Simulation summary

[r2SCAN] InGaZnO4 in a low-density amorphous state at 4.75 g/cm³, O atom (neighbours Zn at 1.85 Å (which has 3 O), Ga at 1.89 Å (4 O), In at 2.12 Å (3 O); 2.71 Å from the defect) at an O vacancy holding one H (charge +1; as H on metal; the missing O was bonded to 2 In and 1 Zn; nearest metals In at 2.1 Å, Zn at 2.5 Å, In at 2.6 Å, Zn at 2.9 Å and Zn at 3.7 Å) (remark: not checked against measurements; a learned potential made the glass; without the cell's charged background, about 0.2 eV higher per unit of positive charge; with the core hole its sign may differ): initial-state contribution to the O 1s binding energy shift from the average over O atoms in the defect-free film = 0.37 eV, initial-state contribution to the O 1s binding energy shift, referenced to the same atom with no defect present = 0.65 eV